DFT results

GeH2 (Cmcm); hybrid DFT (HSE06); calculated least direct gap: 3.27 eV
H2B2P2O7 (#5); hybrid DFT (HSE06); calculated least direct gap: 8.40 eV